First-principles data

monoclinic TiLu₂O₅ (C2/m), gap: HSE06, wavelength: 589, thickness: 500 / r2SCAN with independent particles and HSE06's gap, where absorption reaches 1 per μm / E(α = 1 μm⁻¹) 4.87 eV
orthorhombic SnCdSeBr₂ (Cmcm), gap: G0W0, wavelength: 589, thickness: 500 / r2SCAN+rVV10 with independent particles and G0W0's gap, where absorption reaches 1 per μm (remark: by direct transitions alone, 0.18 eV above the indirect gap) / E(α = 1 μm⁻¹) 3.46 eV
Mg2CoH5 (I4mm), gap: HSE06, wavelength: 589, thickness: 500 / r2SCAN+rVV10 with independent particles and HSE06's gap, where absorption reaches 1 per μm (remark: by direct transitions alone, 1.63 eV above the indirect gap) / E(α = 1 μm⁻¹) 2.65 eV
orthorhombic Tl₄CsBrF₄ (Cmmm), gap: HSE06, wavelength: 589, thickness: 500 / r2SCAN+rVV10 with independent particles and HSE06's gap, where absorption reaches 1 per μm (remark: by direct transitions alone, 0.05 eV above the indirect gap) / E(α = 1 μm⁻¹) 3.67 eV
monoclinic BiLa₃S₆ (P2₁/m), gap: HSE06, wavelength: 589, thickness: 500 / r2SCAN+rVV10 with independent particles and HSE06's gap, where absorption reaches 1 per μm (remark: by direct transitions alone, 0.46 eV above the indirect gap) / E(α = 1 μm⁻¹) 2.20 eV
Na5Co2F12 (P1), gap: own, wavelength: 589, thickness: 500 / r2SCAN+U with independent particles and r2SCAN+U's gap, where absorption reaches 1 per μm (remark: by direct transitions alone, 0.13 eV above the indirect gap) / E(α = 1 μm⁻¹) 1.40 eV
monoclinic Mn₄Ca₅O₁₀ (C2), gap: HSE06, wavelength: 589, thickness: 500 / r2SCAN+U with independent particles and HSE06's gap, where absorption reaches 1 per μm (remark: by direct transitions alone, 0.03 eV above the indirect gap) / E(α = 1 μm⁻¹) 2.42 eV
trigonal ThLi₂N₂ (P3̄m1), gap: HSE06, wavelength: 589, thickness: 500 / r2SCAN with independent particles and HSE06's gap, where absorption reaches 1 per μm (remark: by direct transitions alone, 0.31 eV above the indirect gap) / E(α = 1 μm⁻¹) 3.58 eV
BaPb(CO3)2 (Pm), gap: HSE06, wavelength: 589, thickness: 500 / r2SCAN+rVV10 with independent particles and HSE06's gap, where absorption reaches 1 per μm (remark: by direct transitions alone, 0.74 eV above the indirect gap) / E(α = 1 μm⁻¹) 5.93 eV
CuPt-ordered GaAs₀.₅P₀.₅ (R3m), gap: HSE06, wavelength: 589, thickness: 500 / r2SCAN+rVV10 with independent particles and HSE06's gap, where absorption reaches 1 per μm / E(α = 1 μm⁻¹) 2.17 eV
rhombohedral Lu₃CsAs₂Se₂ (R3̄m), gap: HSE06, wavelength: 800, thickness: 500 / r2SCAN+rVV10 with independent particles and HSE06's gap, where absorption reaches 1 per μm (remark: by direct transitions alone, 1.38 eV above the indirect gap) / E(α = 1 μm⁻¹) 1.92 eV
monoclinic FeCoLiO₃ (C2/m), gap: HSE06, wavelength: 589, thickness: 500 / r2SCAN+U with independent particles and HSE06's gap, where absorption reaches 1 per μm (remark: by direct transitions alone, 0.61 eV above the indirect gap) / E(α = 1 μm⁻¹) 3.16 eV
orthorhombic lead dihydroxide (Pna2₁), gap: HSE06, wavelength: 589, thickness: 500 / r2SCAN+rVV10 with independent particles and HSE06's gap, where absorption reaches 1 per μm (remark: by direct transitions alone, 0.03 eV above the indirect gap) / E(α = 1 μm⁻¹) 4.77 eV
tetragonal ordered K₀.₅Li₁.₅S (P4/nmm), gap: HSE06, wavelength: 589, thickness: 500 / r2SCAN+rVV10 with independent particles and HSE06's gap, where absorption reaches 1 per μm (remark: by direct transitions alone, 0.20 eV above the indirect gap) / E(α = 1 μm⁻¹) 4.70 eV
β-strontium hafnium sulfide, gap: HSE06, wavelength: 450, thickness: 500 / r2SCAN with independent particles and HSE06's gap, where absorption reaches 1 per μm / E(α = 1 μm⁻¹) 2.38 eV
C8H6O4S2 (P-1), gap: HSE06, wavelength: 589, thickness: 500 / r2SCAN+D4 with independent particles and HSE06's gap, where absorption reaches 1 per μm / E(α = 1 μm⁻¹) 2.59 eV